Si–H cleavage reaction of SiH(OH)2-H with OH⁻ in water, extra explicit waters: 3, etchant: 1 M, mechanism: associative | DLPNO-CCSD(T)/CBS//B3LYP-D4 plus ωB97M-V/SMD solvation (remark: this method missed its lab check) | Gibbs energy of the product complex relative to the separated reactants (25 °C): -102.2 kJ/mol
In-Ga-O in the amorphous phase (In:Ga at. ratio 2:1), O atom (bonded to 2 In and 1 Ga; 3.05 Å from the defect) at interstitial H (charge -1; as H on metal; nearest metals In at 1.9 Å, In at 1.9 Å, Ga at 2.3 Å, In at 3.2 Å and Ga at 3.3 Å) | LAK on r2SCAN geometries (remark: such values missed their lab check; a learned potential made the glass; usually not the lowest form at this charge) | quadrupole coupling C_Q of ¹⁷O: 3.75 MHz